Simulation summary

Crystal & Symmetry & Case & Functional & Remark & Result \\
\hline
hexagonal ordered BiIn$_{0.5}$Ga$_{0.5}$O$_3$ & P-6m2 & - & SevenNet-0 (machine-learned potential) & without LO-TO splitting & top optical phonon 595 cm⁻¹ \\
rhombohedral B1 Ga1 P1 Sb1 & R3m & - & MACE-MPA-0 (machine-learned potential) & without LO-TO splitting & top optical phonon 588 cm⁻¹ \\
In3GaTeSe3 & P3m1 & +1.2% biaxial strain in the (0001) plane & PBE+D3(BJ) & - & volume 29.8 Å³ per atom \\
PdAgAl4 & R-3m & at 7.5 GPa & PBE & - & lattice constant a 4.155 Å; lattice constant c 20.52 Å; density 5.232 g/cm³; mean distance to the nearest neighbour 2.517 Å; mean distance from the Ag site to its 8 nearest neighbours 2.585 Å \\
GeSSe & Cc & -3% uniaxial strain along [001], other dimensions held & HSE06 & - & calculated band gap 2.80 eV \\
γ-TiAl & P4/mmm & -2.4% biaxial strain in the (100) plane & LDA & - & lowest optical phonon at the zone centre (negative if imaginary) 287.5 cm⁻¹ \\
BaSrHf2O6 & Fm-3m & - & PBE & - & density 7.702 g/cm³; mean distance to the nearest neighbour 2.264 Å \\
trigonal Re1 S2 Se2 W1 & P3m1 & - & LDA & - & density of states within about 0.2 eV of the Fermi level 0.489 states/eV per atom \\
Si3CSn2 & P3m1 & +1.5% biaxial strain in the (0001) plane & PET-OMat-S (machine-learned potential) & - & energy relative to the unstrained cell 4.326 meV/atom; mean in-plane stress, positive in tension 2.136 GPa \\
ScGaN2 & C2/m & +3% biaxial strain in the (001) plane, other dimensions held & PBE & - & mean distance to the nearest neighbour 2.188 Å; shortest distance from Sc to its first shell of neighbours 2.179 Å; longest distance from Sc to its first shell of neighbours 2.330 Å \\
Ga2SeS & P63mc & -1.5% biaxial strain in the (0001) plane & PBEsol+D3(BJ) & - & hole mass (harmonic mean over directions) 0.310 m_e; energy relative to the unstrained cell 4.549 meV/atom; mean in-plane stress, positive in tension -2.113 GPa \\
Al1 N1 & - & 2D form & PBEsol & - & electron affinity 2.06 eV \\
hexagonal Cd1 Ge1 In2 O6 & P-6m2 & at the lattice parameters of CuIn$_2$GeO$_6$ & r2SCAN & - & mean distance to the nearest neighbour 1.942 Å; mean distance from the Cd site to its 5 nearest neighbours 2.087 Å \\
27R-SiC & - & +1.5% uniaxial deformation along [1-100], cell otherwise fixed & PET-OMAD-S (machine-learned potential) & - & energy relative to the unstrained cell 3.308 meV/atom; uniaxial stress, positive in tension 6.831 GPa \\
Al2CO & P-6m2 & - & SevenNet-l3i5 (machine-learned potential) & - & volume 10.7 Å³ per atom \\
orthorhombic Br2 F2 Ti1 & Cmmm & (010) biaxial strain, ε = +1.6% & PBE+D3(BJ) & without LO-TO splitting & top optical phonon 397 cm⁻¹ \\